DFT results

ZrSnS4 (P2/m), sheet, 3 layers; r2SCAN+rVV10; electron affinity χ: 6.41 eV
Si4C3Ge (#215), neutral interstitial Si (Si_i), 64-atom cell, from the pure elements; PBE+D3 (remark: doubtful: it includes the strain energy of another functional's geometry); formation enthalpy: 2.41 eV
PbFe2TiO6 (#146), neutral Fe vacancy defect (Vac_Fe) (site 1 of 2), 40-atom cell; PBE; net μ_spin per cell: 8 μ_B; maximum atom-resolved spin moment: 3.891 μ_B
BiSbSeTe2, I incorporated on the Te sublattice (I_Te) (site 2 of 4) in a sheet, 1 in 8; PBE+D3(BJ) (remark: doubtful: it includes the strain energy of another functional's geometry); ΔE_sub: 0.00 eV